r²SCAN predicts that ordered Sr<sub>2</sub>CaSn<sub>0.5</sub>Ge<sub>0.5</sub>Se<sub>4</sub> (space group #12) (sheared by +3.6% between the [001] and [010] axes) has an energy relative to the unstrained cell of 5.639 meV/atom and a shear stress of 1.771 GPa.